Simulation summary

Mg₃Ba₂Cs₃I₁₃ (P6₃/m) was studied in DFT-r2SCAN, where its ΔEf equals -1.6 eV per atom.
Within r2SCAN+rVV10, Co2NiCu3As3 (P21/m) is found to have a ΔEf of -0.1 eV per atom.
Within DFT-r2SCAN, Ti₂GeO₂ (P1) is found to have a ΔEf of -2.2 eV per atom.
Ga₅Ge₂ (Pnma) (spin polarization neglected) was studied in DFT-r2SCAN, where its ΔEf equals 0.0 eV per atom.
ZrSn2O6 (Pca21) was studied in r2SCAN+rVV10, where its ΔEf equals -2.5 eV per atom.
Within r2SCAN+U, CuSiO₃ (P2₁/c) is found to have a ΔEf of -2.2 eV per atom.
MgC (Pma2) was studied in r2SCAN+rVV10, where its ΔEf equals 0.0 eV per atom.
WSnTiO₇ (P2₁/c) was studied in r2SCAN+rVV10, where its ΔEf equals -2.5 eV per atom.
Within DFT-r2SCAN, CuZr₂Si (Pnma) (spin polarization neglected) is found to have a ΔEf of -0.6 eV per atom.
Within r2SCAN+rVV10, FeBSe₃ (Pnnm) is found to have a ΔEf of -0.1 eV per atom.
rock-salt BaTe (Fm-3m) was studied in DFT-r2SCAN, where its ΔEf equals -2.1 eV per atom. Experiment gives it a formation enthalpy of -64.4 kcal/mol, or -1.4 eV/atom (298 K).
Mo₂PtCuS₆ (C2) was studied in r2SCAN+rVV10, where its ΔEf equals -0.6 eV per atom.
Within r2SCAN+rVV10, Mg2Fe2Se5 (C2/m) is found to have a ΔEf of -0.6 eV per atom.
ScZn2Ge3 (I4/mmm) was studied in DFT-r2SCAN, where its ΔEf equals -0.2 eV per atom.
NbO(SeO3)F (P21/c) was studied in r2SCAN+rVV10, where its ΔEf equals -2.1 eV per atom.
AgGeSiTe₄ (C2/m) was studied in r2SCAN+rVV10, where its ΔEf equals -0.1 eV per atom.
Within DFT-r2SCAN, AuBO2 (P1) is found to have a ΔEf of -1.6 eV per atom.
TlFeTe2 (Fdd2) was studied in r2SCAN+rVV10, where its ΔEf equals -0.2 eV per atom.
Within r2SCAN+rVV10, MoNbO₅F (Pm) is found to have a ΔEf of -2.5 eV per atom.
Within r2SCAN+U, NiSr₂O₄ (I4/mmm) is found to have a ΔEf of -2.2 eV per atom.
Zr₂NbS₄O₁₆F₅ (P1) (spin polarization neglected) was studied in DFT-r2SCAN, where its ΔEf equals -2.3 eV per atom.
BiFeO3 (Pc) was studied in r2SCAN+U, where its ΔEf equals -1.5 eV per atom.
Within DFT-r2SCAN, SrZn2AsP (P21/c) is found to have a ΔEf of -0.8 eV per atom.
Sr2Y2O5 (Pbam) was studied in DFT-r2SCAN, where its ΔEf equals -3.4 eV per atom.